Computed values

At the r²SCAN+rVV10 level, the reaction [C5H7O2]* + Mo(MeCp)(CO)2(NO) → [C5H7O2]Mo(MeCp)(CO)(NO)* + CO (Mo(MeCp)(CO)2(NO) = dicarbonyl(methylcyclopentadienyl)(nitrosyl)molybdenum) at a full inhibitor layer of acetylacetone (enol) (bound by Hacac → C5H7O2* + ½ H2; 3.4 per nm²), less one molecule per cell, on TiN (100), bare (1.78 nm² cell) (remark: not checked against measurements; an unconfirmed saddle) shows an apparent activation energy relative to the separated reactants of 1.40 eV and a barrier height measured from the adsorbed state of 1.99 eV.
According to r²SCAN+rVV10, the reaction Hf(NEtMe)4 → C12H31HfN4* + H* (by C-H scission; Hf(NEtMe)4 = tetrakis(ethylmethylamido)hafnium) at a full inhibitor layer of butylphosphonic acid (bound by BuPO3H2 → PC4H10O3* + ½ H2; 5.4 per nm²), less one molecule per cell, on clean W(110) (1.48 nm² cell) (remark: not checked against measurements; a higher saddle may lie on the way; an unconfirmed saddle; the reference layer relaxed to a lower form) has an apparent activation energy relative to the separated reactants of 1.80 eV, a barrier height measured from the adsorbed state of 2.51 eV and a shift of the transition-state energy by the inhibitor, inhibited less uninhibited surface, each at its best site of 5.21 eV.
At the optB88-vdW//r²SCAN+rVV10 level, the reaction [C4H10O3P]H* + Hf(NMe2)4 → [C4H10O3P]Hf(NMe2)3* + HNMe2 (Hf(NMe2)4 = tetrakis(dimethylamido)hafnium) at a full inhibitor layer of butylphosphonic acid (bound by BuPO3H2 → PC4H10O3* + ½ H2; 5.7 per nm²) on clean Ru(0001) (1.57 nm² cell) (remark: not checked against measurements; a lower path may exist; from a constrained structure, not a true saddle; the reference layer relaxed to a lower form) shows an apparent activation energy relative to the separated reactants of 5.11 eV and a barrier height measured from the adsorbed state of 5.96 eV.
According to HSE06-D3(BJ)//r²SCAN+rVV10, the reaction O-[C6H12BO2]* + MoO2Cl2 → O-MoOCl2(O[C6H12BO2])* at a full inhibitor layer of pinacolborane (bound by HBpin + H* → BC6H12O2* + H2; 2.8 per nm²) on amorphous SiO₂ with 4.1 OH/nm² (1.45 nm² cell) (remark: not checked against measurements; an unconfirmed saddle; one patch of a glass that a learned potential made; the reference layer relaxed to a lower form; the slab has a lower form) has an apparent activation energy relative to the separated reactants of 0.60 eV and a barrier height measured from the adsorbed state of 1.14 eV.
At the rev-vdW-DF2//r²SCAN+rVV10 level, the reaction N-H* + SiHCl3 → N-SiHCl2* + HCl on amorphous Si₃N₄ surface with 4.3 NH₂ nm⁻² and 4.3 NH nm⁻² (1.16 nm² cell) (remark: r2SCAN+rVV10 missed its lab check on barriers; its edge-sharing tetrahedra may be unusually reactive; one patch of a glass that a learned potential made; the slab has a lower form) shows an apparent activation energy relative to the separated reactants of -0.33 eV.
According to ωB97M-V//r²SCAN+rVV10, the reaction Ru(tmm)(CO)3 → Ru(tmm)(CO)2* + CO (Ru(tmm)(CO)3 = tricarbonyl(trimethylenemethane)ruthenium) at a full inhibitor layer of trimethoxy(propyl)silane (bound by Si(nPr)(OMe)3 + H* → SiC5H13O2* + CH4O; 2.0 per nm²) on amorphous TiO2 with 4.1 OH per nm² (1.46 nm² cell) (remark: not checked against measurements; its electronic state is in doubt; one patch of a glass that a learned potential made) has an apparent activation energy relative to the separated reactants of 1.02 eV, a barrier height measured from the adsorbed state of 1.74 eV and a ΔE_rxn (separated reactants → adsorbed products) of 0.52 eV.
According to r²SCAN+rVV10, the reaction HfCpCl3 → HfCl3* + C5H5* (HfCpCl3 = trichloro(cyclopentadienyl)hafnium) at a full inhibitor layer of aniline (bound by aniline → C6H6N* + ½ H2; 5.4 per nm²) on clean Cu(111) (1.48 nm² cell) (remark: not checked against measurements; a surface atom is drawn up, over an unknown barrier; from a constrained structure, not a true saddle) has an apparent activation energy relative to the separated reactants of 3.04 eV, a barrier height measured from the adsorbed state of 3.51 eV and a shift of the transition-state energy by the inhibitor, inhibited less uninhibited surface, each at its best site of 3.19 eV.
At the optB88-vdW//r²SCAN+rVV10 level, the reaction Ru(tmm)(CO)3 → Ru(CO)3* + tmm* (Ru(tmm)(CO)3 = tricarbonyl(trimethylenemethane)ruthenium) on model Ru native oxide: disordered RuO₂ overlayer on Ru(0001), 3.8 OH per nm² (1.57 nm² cell) (remark: r2SCAN+rVV10 missed its lab check on barriers; its electronic state is in doubt; one patch of a glass that a learned potential made) shows an apparent activation energy relative to the separated reactants of 0.83 eV.